crystal; symmetry; case; theory; result
Cu9 O32 P8; No. 2; -; r2SCAN+U; "density 3.79 g/cm³; energy above competing phases 130 meV/atom"
CsAsCl4; P21; -; r2SCAN meta-GGA; "shear modulus 3 GPa; Young's modulus 8 GPa"
Be1 Ca2 N2; No. 139; -; AFQMC on cohesion (with the RPA's size correction); "cohesive energy by AFQMC 4.44 eV per atom; share of the cohesive energy that comes from correlation 40 %"
Pt5Te4; P21/c; -; PBEsol+DMFT at 600 K with a fixed double counting; magnetic ions' share of the states at the poorer edge of the gap by DMFT, taken as 0 if there is no gap or a wide band sets it 0.00 %
(102) Ni1 Ta1 V1 surface; No. 38; spin-unpolarized; r2SCAN meta-GGA; surface energy 2.95 J/m2
B3 Co10 Os1; No. 225; -; r2SCAN meta-GGA; bulk modulus 255 GPa
(110) Co2 Mg1 Ni2 Y1 surface; No. 44; -; r2SCAN meta-GGA; surface energy 1.79 J/m2
TiV2O6; P42/mnm; -; HSE06 hybrid DFT; "largest atomic moment 0.81 μB; magnetisation 0.26 T; lead of parallel spins over the best other order 1 meV per magnetic atom"
(102) As1 Ge1 Ni2 Sr1 surface; No. 107; spin-unpolarized; DFT (PBEsol); surface energy 1.01 J/m2
Cr2 O6 Sr3; No. 139; -; r2SCAN+U; "density 5.11 g/cm³; energy above competing phases 40 meV/atom"
C2 N2 S2 Se1; No. 62; -; r2SCAN+rVV10; net magnetic moment 0.00 μB/atom
Co2FeGa; Fm-3m; -; r2SCAN meta-GGA; bulk modulus 203 GPa